According to r2SCAN+rVV10, the etch step HCl(g) → Cl (on 1 Ti) + H (on 1 O), with the surface's Ti-F formed (HCl splitting its H-Cl bond, starting over Ti and O) on fluorinated anatase TiO2(001), with 4.7 terminal F per nm² (1.28 nm² cell) (remark: not checked against measurements; other bonds change too) has an energy change for the same dissociation on going from isolated reactants to the most stable product identified (whose bonding need not match the equation) of -0.75 eV.
At the r2SCAN+rVV10 level, the etch step *GeBr2 + HBr(g) → *GeBr2-Br + H (on 1 O) (HBr splitting its H-Br bond; once the site has reacted with 2 HBr) on bare rutile GeO2(110) (1.07 nm² cell) (remark: not checked against measurements; an adsorbed atom ends beneath the surface; other bonds change too; sensitive to the slab's thickness) shows an energy change for the same dissociation from isolated reactants to the lowest-energy product found, in any bonding arrangement of -1.32 eV.
According to RPBE//r2SCAN+rVV10, the etch step *AlF2 + HF(g) → *AlF2-F + H (on 1 O) (HF splitting its H-F bond) on amorphous Al2O3 surface with 7.2 fluorine atoms per square nanometer (Al site with initial bonds d(Al–F) = 1.65 and 1.72 Å, d(Al–O) = 1.79 and 1.82 Å, A_cell = 1.11 nm²) (remark: not checked against measurements; one patch of a glass that a learned potential made; one site of one small amorphous model; other bonds change too; the surface is metastable, as it has a lower form) has an energy change for the same dissociation from isolated reactants to the lowest-energy product found, in any bonding arrangement of -1.48 eV.